DFT results

## Ni3 Y2 in Immm
DFT (r2SCAN) results
formation energy from the elements: -0.34 eV atom⁻¹

## Al1 Ge3 Sr4 in Pmm2
DFT (r2SCAN) results
formation energy from the elements: -0.63 eV atom⁻¹

## Ba3 Cu2 Ga4 in P-6m2
DFT (r2SCAN) results
formation energy from the elements: -0.36 eV atom⁻¹

## S4 Si1 Sn1 Sr1 in P21/m
DFT (r2SCAN) results
formation energy from the elements: -1.17 eV atom⁻¹

## Co2PdSe4 in C2/m
DFT (r2SCAN) results
formation energy from the elements: -0.30 eV atom⁻¹

## Br6 Li1 Na2 U1 in P21/c
r2SCAN+U results
formation energy from the elements: -1.76 eV atom⁻¹

## Ca4InSi in C2/c
DFT (r2SCAN) results
formation energy from the elements: -0.45 eV atom⁻¹

## Ge1 Ni9 Sr2 in Cmmm
DFT (r2SCAN) results
formation energy from the elements: -0.08 eV atom⁻¹